First-principles data

Calculations on an H atom (of a hydroxyl; nearest O at 0.975 and 2.09 Å; its O has Zn at 2.04 Å (which has 6 O), Zn at 2.06 Å (4 O), In at 2.24 Å (6 O)) at interstitial H (charge +1; as a hydroxyl; nearest metals Zn at 2.4 Å, Zn at 2.5 Å, Ga at 2.6 Å, In at 2.8 Å and Zn at 2.8 Å) in amorphous InGaZnO<sub>4</sub> quenched at 270 K/ps with HSE06 on r2SCAN geometries (remark: such values missed their lab check, which had only other elements; a learned potential made the glass; includes a lasting rearrangement of the glass) yield an electric quadrupole coupling constant C_Q of the ²H nucleus of 0.268 MHz and an asymmetry parameter η of the electric field gradient tensor of 0.03.